crystal & space group & system & method & remark & result \\
\hline
monoclinic hafnium(IV) oxide & P21/c & Ta substitutional on Hf (Ta_Hf), most stable geometry for each charge state & DD-r2SCAN & not checked against measurements & relaxation volume (charge +1, Fermi level at the valence band top) -4.5 Å³; relaxation volume (charge +1, Fermi level at the conduction band bottom) -3.2 Å³; slope of the formation energy with tensile biaxial strain in the (001) plane (charge +1, Fermi level at the valence band top) 98 meV/%; slope of the formation energy with tensile strain under uniaxial stress along [100] (charge +1, Fermi level at the valence band top) 65 meV/% \\
Si(111):F with one F per top Si & - & etch step (*Si)3SiF + Cl(g) → (*Si)2SiClF + *Si• (Cl• breaking the Si-Si back bond), surface unit cell of 1.15 nm² & RPBE//r2SCAN+rVV10 & r2SCAN+rVV10 missed its lab check on barriers; a barrierless path may exist; its electronic state is in doubt; semilocal DFT tends to lower or remove radicals' barriers; the saddle may be that of another motion; without the halogen atom's spin-orbit coupling & transition-state energy (relative to the separated reactants) -0.85 eV \\
sinoite (disilicon dinitride oxide) & - & H-P pair (H_i–P_Si), charge 0, C1 symmetry, local vibrational mode: the 2nd highest of 4, a bend or wag of H across its bond to P & DFT-r2SCAN & - & harmonic wavenumber 1419 cm-1; harmonic wavenumber (¹⁸O in place of ¹⁶O at an O 1.61 Å from the defect's P) 1416 cm-1 \\
bare Cu(111) & - & reaction [C6H13S]* + Ru(EtCp)2 → EtCp* + [C6H13S]Ru(EtCp) (Ru(EtCp)2 = bis(ethylcyclopentadienyl)ruthenium) at a full inhibitor layer of hexanethiol (bound by HexSH → C6H13S* + ½ H2; 6.1 per nm²), 1.48 nm² cell & rev-vdW-DF2//r2SCAN+rVV10 & not checked against measurements; a structure isn't fully relaxed; an inhibitor lifts off the surface, over an unknown barrier; from a constrained structure, not a true saddle; its electronic state is in doubt & transition-state energy (relative to the separated reactants) 6.36 eV; activation barrier (from the adsorbed state) 6.74 eV \\
reaction Ni(iPr-amd)* → Ni(CH3CH(CH3)NC(CH2)NCH(CH3)CH3)* + H* on Si-terminated NiSi2(111) & - & iPr-amd: N,N'-diisopropylacetamidinate & harmonic transition-state theory on r2SCAN+rVV10//rev-vdW-DF2 & the same calculation in rev-vdW-DF2 missed its lab check on barriers; the barrier may be too low, as DFT didn't follow the whole path & log10 of the forward rate constant in s⁻¹ (200 °C) -2.0; log10 of the forward rate constant in s⁻¹ (300 °C) 0.6; log10 of the forward rate constant in s⁻¹ (400 °C) 2.4; log10 of the backward rate constant in s⁻¹ (300 °C, per site at unit coverages) 6.0 \\
bare Mo(110) surface versus an amorphous Si3N4 surface with 4.3 NH2 per nm² and 4.3 NH per nm² & - & initial uptake of MoO2Cl2 after the inhibitor methanesulfonic acid (100 Pa; a layer with a one-molecule gap in each cell wherever it stays), precursor partial pressure 10 Pa & transition-state theory on rev-vdW-DF2//r2SCAN+rVV10 (no better than guessing on published processes) & this method missed its lab check on sticking probabilities; first steps on ideal surfaces, not a film's selectivity; one patch of a glass that a learned potential made; the limits are for a further step that takes 1 s or no time; the slab has a lower form; this approach missed its lab check on selectivity; uptake on Mo(110) is rough; uptake on Si3N4 may be too high & lower limit of log10 of the uptake rate on Mo(110) over that on Si3N4 (250 °C) -3.6; lower limit of log10 of the uptake rate on Mo(110) over that on Si3N4 (400 °C) -5.7; lower limit of log10 of the uptake rate on Mo(110) over that on Si3N4 (550 °C) -7.1; upper limit of log10 of the uptake rate on Mo(110) over that on Si3N4 (250 °C) 8.7; upper limit of log10 of the uptake rate on Mo(110) over that on Si3N4 (400 °C) 6.8; upper limit of log10 of the uptake rate on Mo(110) over that on Si3N4 (550 °C) 5.5 \\
amorphous InGaZnO4 (cooled at 3 K/ps) & - & metal with a share of the trapped electrons at an O vacancy holding one H (charge -1; with two electrons trapped on metals) & r2SCAN ΔSCF & not checked against measurements; a learned potential made the glass; without the cell's charged background, about 0.2 eV higher per unit of positive charge; most sites may ionize in a larger cell; some sites include a lasting rearrangement of the glass; most sites are probably less stable than at charge +1 & core-level Ga 2p binding-energy shift (relative to its element's mean in the defect-free film, mean over 14 sites where that is Ga) -0.61 eV; core-level Ga 2p binding-energy shift (relative to its element's mean in the defect-free film, lowest of 14 sites where that is Ga) -0.95 eV; core-level Ga 2p binding-energy shift (relative to its element's mean in the defect-free film, highest of 14 sites where that is Ga) -0.36 eV \\
chain-C6 adsorbed on Co/Si-terminated CoSi(100) & - & chain-C6: a chain of bare carbon atoms & rev-vdW-DF2 & this method missed its lab check & formation energy (against CH4(g) and H2(g)) 11.43 eV \\
isolated molybdenum adatom on an unsupported 2H-MoS2 monolayer & - & - & DFT-HSE06 & the same atoms are lower as another defect; such values missed their lab check & transition level above valence band (+1/0) 1.55 eV; transition level below conduction band (+1/0) 0.67 eV; transition level relative to the vacuum level (+1/0) -4.82 eV; transition level above valence band (0/-1) 2.39 eV; transition level below conduction band (0/-1) -0.17 eV; transition level relative to the vacuum level (0/-1) -3.99 eV \\
(0001) surface of β-Si3N4 bearing 6.0 NH2 and 6.0 NH per square nanometer & - & band of the antisymmetric N-H stretch of weakly hydrogen-bonded NH2 bonded to Si (one mode per cell) at the reacting site after the step N-H* + HfCp(NMe2)3 → N-Hf(C5H5)(NMe2)2* + HNMe2, 1.5 nm² supercell & r2SCAN+rVV10 & such values missed their lab check in r2SCAN+rVV10; the product may have lower forms & harmonic wavenumber 3599 cm-1; harmonic wavenumber with D in place of H 2653 cm-1 \\
amorphous SiO2 with 4.1 OH per 100 Å² of surface & - & reaction OH* + PhSH → SPh* + H2O (PhSH = benzenethiol), 1.45 nm² surface unit cell & r2SCAN+rVV10 & one patch of a glass that a learned potential made; the slab has a lower form & Bader charge of the reacting Si atom at the transition state 3.25 e; Bader charge of the reacting O atom at the transition state -1.39 e; Bader charge of the reacting S atom at the transition state -0.49 e; Bader charge of the reacting H atom at the transition state 0.60 e \\
InAs (F-43m) with Mg on 6.25% of the In sites (1.1×10²¹ cm⁻³) & - & periodic array of neutral dopants, at the undoped r2SCAN+rVV10 lattice, no spin-orbit coupling & TASK on r2SCAN geometries & the same calculation in HSE06 missed its lab check & theoretical change in the band gap on doping (between the host-like band edges) 0.191 eV \\
single Re atom on freestanding 1H-MoS2 monolayer with one S vacancy in the top S layer & - & adatom binding site reached from the lower side & r2SCAN+rVV10 & - & Bader charge of Re 0.71 e; Hirshfeld moment of Re 1.83 μB; net spin moment 3 μB; shortest Re-S distance 2.21 Å; shortest Re-Mo distance 2.57 Å \\
gaseous butanethiol (BuSH) & - & C atom (bonded to 2 H and 2 C; the higher in binding energy of 2 such), free molecule & HSE06 ΔSCF on r2SCAN+rVV10 geometries & - & core-level C 1s binding energy (from the vacuum level, calibrated to one measured line) 290.71 eV; core-level C 1s binding-energy shift (relative to C bonded to 4 H in gaseous CH4) -0.13 eV \\
NH* on Ru(10-11) & - & 0.93 nm² surface supercell & optB88-vdW//rev-vdW-DF2 & the surface itself rearranges; a forced packing, past saturation & mean formation energy per adsorbate (16.2 per nm², against NH3(g) and H2(g)) 0.37 eV \\
amorphous GeSe2 & - & reaction Se-Se + HF → Se-F + H-Se of one molecule with one Se-Se bond, at one 2.41 Å bond picked for a low transition state and for a low product, with the attacked Se bonded to 1 Ge and 1 Se, and the leaving Se to 1 Ge and 1 Se at an angle of 86° to the bond & r2SCAN+rVV10 & not checked against measurements; a learned potential made the glass & energy of the molecule beside the bond before it reacts (relative to the free gas and the empty glass) -0.55 eV \\